First-principles data

## unsupported (-111) nanosheet comprising 6 cationic layers of m-HfO2 (P21/c), bare, doped with 1 Al for Hf and 1 interstitial H per 44 Å² cell, dopants in the second cation layer
one-shot HSE06 on r²SCAN+rVV10 orbitals and geometries results
remark: not checked against measurements; the k-mesh can miss a band edge
ionization energy of the surface near the dopants: 7.64 eV
far-side ionization potential (IP): 7.48 eV
E_vac − E_CBM at the surface near the dopants: 2.34 eV
E_EA at the face opposite the dopant side: 2.17 eV
calculated band-gap energy (counting any surface states): 5.30 eV

## a 5-atom Co cluster on bare monoclinic HfO2(-111), lowest form found, unreacted with the surface
r²SCAN+rVV10 results
remark: this method missed its lab check; the reference is hcp Co, though this method puts fcc lower
E_f/atom, referenced to the bulk metal: 1.71 eV

## gas-phase oxidative addition of CH3OH to Ru(C6H6) to form RuH(C6H6)(CH3O)
transition-state theory with Eckart tunneling on ωB97M-V//ωB97X-D3(BJ) (ωB97X-V for some structures) results
remark: this method missed its lab check on rates; needs a change of spin, so may be far slower; may be far slower at low pressure
log10 of the per-collision reaction probability for the singlet pathway at 100 °C in the high-pressure limit: -6.3
log10 of the per-collision reaction probability for the singlet pathway at 200 °C in the high-pressure limit: -6.2
log10 of the per-collision reaction probability for the singlet pathway at 300 °C in the high-pressure limit: -6.1
log10 of the per-collision reaction probability for the singlet pathway at 400 °C in the high-pressure limit: -6.0

## B20 CoSi (space group P213), Co on Si's site
GGA-PBEsol results
remark: not checked against measurements
relaxation volume ΔV_rel: 1.1 Å^3
ΔM_tot (defective minus pristine cell): 4.3 Bohr magnetons
formation energy sensitivity to equibiaxial tensile strain in the (001) plane, ∂E_form/∂ε: -20 meV/%
dE_f/dε (uniaxial stress ∥ [100], tensile ε > 0): -7 meV/%

## a-Al2O3/a-InGaZn4O7 stack, Si on Zn's site with added H (charge +1; 2.6 Å into the amorphous InGaZn4O7 from the interface; nearest its centre are O at 1.1 Å, H at 1.3 Å and Si at 1.3 Å) in a stack
PBEsol on HSE06 geometries results
remark: atoms' shifts narrowly missed their lab check; one small model of the interface; includes a wider rearrangement of the stack
initial-state In 3d binding energy shift due to the defect, for a single atom 3.0 Å from the defect centre: 0.10 eV
initial-state Zn 2p binding energy shift due to the defect, for a single atom 3.2 Å from the defect centre: 0.39 eV
initial-state O 1s binding energy shift due to the defect, for a single atom 3.3 Å from the defect centre: 0.65 eV
initial-state Zn 2p binding energy shift due to the defect, for a single atom 3.4 Å from the defect centre: 0.25 eV
initial-state Zn 2p binding energy shift due to the defect, for a single atom 3.5 Å from the defect centre: 0.48 eV
initial-state O 1s binding energy shift due to the defect, for a single atom 3.6 Å from the defect centre: -0.08 eV

## bare Ru(0001), bis(ethylcyclopentadienyl)ruthenium adsorbed on a full inhibitor layer of benzotriazole (bound by benzotriazole → C6H5N3*; 1.9 per nm²), less one molecule per cell,, 1.57 nm² cell
rev-vdW-DF2//r²SCAN+rVV10 results
remark: not checked against measurements
adsorption energy for molecular (undissociated) adsorption, negative if favorable: -1.06 eV

## isolated Li atom dissolved in a-SiOₓ of composition x = 1.75, charge +1, Fermi level at mid-gap, mean over cells' lowest sites
PBEsol on r²SCAN geometries results
remark: not checked against measurements; the glass is a bond-switching model
formation energy with μ_Li = E(bulk Li): -1.01 eV
solution energy relative to a free Li atom: -2.68 eV

## amorphous multicomponent oxide with In, Ga and Zn cations in a mole ratio of 2:2:1, Ga atom (bonded to 4 O at 1.83 to 1.89 Å), defect-free, quenched sample 6
HSE06 on r²SCAN geometries results
remark: such values missed their lab check; a learned potential made the glass
⁷¹Ga quadrupole coupling constant (C_Q): -12.2 MHz

## La on Ti's site in a stack of monoclinic HfO2(010) between TiN(001) electrodes, 1.0 Å from the electrode's outer plane at interface 1, at a site bonded to 5 N + 1 O, 9.4×10¹³ per cm²
r²SCAN results
remark: one site in one model; includes a wider rearrangement of the stack; only its sign was checked against measurements
shift in electron barrier height (positive if the EWF increases): -0.12 eV

## amorphous SiO2 surface bearing 4.1 OH groups per nm², reaction O-H* + MoO2Cl2 → O-MoO2Cl* + HCl at a full inhibitor layer of pivalic acid (bound by tBuCOOH + OH* → C5H9O2* + H2O; 2.8 per nm²), 1.45 nm² cell
r²SCAN+rVV10 results
remark: one patch of a glass that a learned potential made; the slab has a lower form
reacting H–Cl bond distance at the saddle point: 1.46 Å
reacting Mo–O bond distance at the saddle point: 2.06 Å
reacting O–H bond distance at the saddle point: 1.33 Å
reacting Mo–Cl bond distance at the saddle point: 2.74 Å

## Hf3As2 (space group #62), r2SCAN structure, axes b < c < a
GGA-PBEsol results
average Fermi velocity: 3.22 ×10⁵ m/s

## *N2H4 → *NH2NH + *H over Ni(111)
harmonic transition-state theory on r²SCAN+rVV10//rev-vdW-DF2 results
remark: the same calculation in rev-vdW-DF2 missed its lab check on barriers
log10 of the rate constant of the forward reaction in s⁻¹ at 200 °C: 5.1
log10 of the rate constant of the forward reaction in s⁻¹ at 300 °C: 6.6
log10 of the rate constant of the forward reaction in s⁻¹ at 400 °C: 7.6
log10 of the reverse rate coefficient in s⁻¹ per surface site at 300 °C, for unit coverages of the reacting species: 0.5
log₁₀ of the surface reaction probability per collision from the gas phase at 300 °C: 0.0